Computed values

When B2 CuZr is calculated with DFT-LDA (remark: doubtful: it includes the strain energy of another functional's geometry), the energy relative to the Cm structure is 28.88 meV/atom.
When cubic K2TaNbO6 [Fm-3m] is calculated with TPSS (remark: doubtful: it includes the strain energy of another functional's geometry), the energy relative to the Cm structure is 1.37 meV/atom.
We ran WC on tetragonal SrRh2SiGe [P4/nmm] (remark: doubtful: it includes the strain energy of another functional's geometry) and found that its energy relative to the Cm structure is 61.90 meV/atom.